1. amorphous InGaZnO4, O atom (bonded to 1 Ga and 3 Zn; 2.89 Å from the defect) at an O vacancy holding two H (charge +2; as one H on metal and a hydroxyl; the missing O was bonded to 3 In and 1 Ga; nearest metals In at 2.1 Å, In at 2.2 Å, Ga at 2.3 Å, In at 2.4 Å and Ga at 3.4 Å): HSE06 on r²SCAN geometries (remark: such values missed their lab check; a learned potential made the glass; the sign means little, as η is near 1) C_Q(¹⁷O) 4.07 MHz